* barium aluminum niobate (P4/mmm, no. 123), neutral vacant oxygen site (next to 2 Al), 40-atom simulation cell, with respect to the elemental phases: MACE-MPA-0 (machine-learned potential) defect formation energy 3.39 eV